First-principles data

SrIrAl2 (Cmcm) by DFT-r2SCAN -> number of electrons in occupied 5d states per Ir atom 8.4, barycentre of the filled part of the Ir 5d band referenced to the Fermi energy -2.78 eV, number of electrons in occupied 3p states per Al atom 2.3, barycentre of the filled part of the Al 3p band referenced to the Fermi energy -2.93 eV